A missing Hf atom next to S incorporated on the O sublattice in monoclinic HfO₂ (charge -1, spin 1/2, on the O site with 3 Hf at a mean 2.08 Å, about C1 symmetry, nucleus: O with 3 Hf at 2.06 to 2.11 Å, 3.11 Å from the atom with the most spin) was studied in r2SCAN on HSE06 geometries (remark: this charge is never the stable one), where its quadrupole coupling eQVzz/h of ¹⁷O equals 0.62 MHz and its net spin on the atom (in its Voronoi cell) equals 0.041 electrons.